Computed values

compound	system	method	remark	NQCC C_Q for Ga-71 [MHz]
underdense amorphous InGaZnO<sub>4</sub> of density 5.53 g/cm³	Ga atom (bonded to 4 O; 3.82 Å from the defect) at an O vacancy (charge 0; the missing O was bonded to 1 In and 2 Ga; nearest metals Ga at 1.6 Å, In at 1.7 Å, Ga at 2.5 Å, Zn at 3.0 Å and Ga at 3.5 Å)	HSE06 on r2SCAN geometries	such values missed their lab check; a learned potential made the glass	-10.4